BaCuIrSr [R3m, rhombohedral] by r2SCAN+rVV10 -> real dielectric function ε$_{1}$(633 nm) 1.5, absorptive part ε$_{2}$ of the complex permittivity for 633 nm light 12
MgS$_{3}$Sc$_{2}$ [P$\bar{3}$m1, trigonal] by DFT (r2SCAN) -> N(E$_{F}$) 0.35 per eV per atom
AlCuGa$_{2}$Ir$_{2}$Zr$_{3}$ [Amm2, orthorhombic] by DFT (r2SCAN) -> E$_{form}$ -0.8 eV atom⁻¹
Ti6Pt5Ga [C2/m] by DFT (r2SCAN) -> E$_{form}$ -0.9 eV atom⁻¹